Calculated properties

Task: estimate the r2SCAN+rVV10 result for K on Al's site in Al4Sb3As (space group P-43m) (an ordered alloy) (remark: this charge state isn't settled).
Answer: Bader charge of the K atom in charge state 0 0.73 e